Simulation summary

[DFT-r2SCAN] BaInGeF in P3m1, temperature: 300, grain: 20: lattice thermal conductivity in its best direction at 300 K by the Boltzmann equation in r2SCAN = 1.90 W/(m K), mean lattice thermal conductivity with one isotope of each element at 300 K by the Boltzmann equation in r2SCAN = 1.61 W/(m K), share of the heat-carrying phonons' scattering that is by four-phonon collisions at 300 K by the Boltzmann equation in r2SCAN = 26.0 %, free path beyond which half of the heat is carried at 300 K by the Boltzmann equation in r2SCAN = 14.3 nm, lattice thermal conductivity along a at 300 K by the Boltzmann equation in r2SCAN = 1.90 W/(m K), lattice thermal conductivity along b at 300 K by the Boltzmann equation in r2SCAN = 1.90 W/(m K)
[DFT-r2SCAN] α-Mg2V2O7: lattice thermal conductivity in its best direction at 300 K by the Boltzmann equation in r2SCAN = 7.37 W/(m K)
[DFT-r2SCAN] CdAlSbTe in Pca2_1, temperature: 300: lattice thermal conductivity in its best direction at 300 K by the Boltzmann equation in r2SCAN = 5.07 W/(m K), mean lattice thermal conductivity with one isotope of each element at 300 K by the Boltzmann equation in r2SCAN = 4.39 W/(m K), share of the heat-carrying phonons' scattering that is by four-phonon collisions at 300 K by the Boltzmann equation in r2SCAN = 13.0 %, free path beyond which half of the heat is carried at 300 K by the Boltzmann equation in r2SCAN = 203.9 nm, lattice thermal conductivity along a at 300 K by the Boltzmann equation in r2SCAN = 3.82 W/(m K), lattice thermal conductivity along b at 300 K by the Boltzmann equation in r2SCAN = 4.12 W/(m K)
[r2SCAN+rVV10] Cs3LaSb2O6 in P-3m1: lattice thermal conductivity in its best direction at 300 K by the Boltzmann equation in r2SCAN = 2.41 W/(m K)